- alpha-thorium(IV) silicate: HSE06+BSE (remark: doubtful) binding energy of the lowest Q = 0 exciton 1.052 eV, energy of the first bright exciton 5.984 eV, n_BSE(589 nm) 1.907; vs experiment: refractive index 1.8 (tetragonal, single value listed)